N12 gives InAl3As2Sb2 [Cm, no. 8] a volume per atom of 27 A^3/atom. r2SCAN predicts that Na2Li2TaNb3Te8 [Cm, no. 8] has a volume per atom of 24 A^3/atom. HSE06 predicts that BaMgS2 [Pnma] has a volume per atom of 26 A^3/atom. MACE-MPA-0 (machine-learned potential) gives ZrTiO4 [I4_1md, no. 109] a volume per atom of 12 A^3/atom. rev-vdW-DF2 predicts that AuPS2 [Pm, no. 6] has a volume per atom of 22 A^3/atom. r2SCAN predicts that Cr4CuTe8 [F-43m] has a volume per atom of 26 A^3/atom. EAM (force field) gives PtAu3 [Pmmm, no. 47] a volume per atom of 17 A^3/atom. MS-B86bl gives Zr3Pt2PdAlIn2 [Amm2] a volume per atom of 19 A^3/atom. r2SCAN predicts that Ta3Se12I [P4/mnc, no. 128] has a volume per atom of 28 A^3/atom. PET-OMat-S (machine-learned potential) gives Co2PtNi3Al6 [P2/m, no. 10] a volume per atom of 12 A^3/atom. LDA gives RbNaMg2Bi2 [P4mm, no. 99] a volume per atom of 31 A^3/atom. PBEsol predicts that MoPdSe4 [P21/c] has a volume per atom of 19 A^3/atom.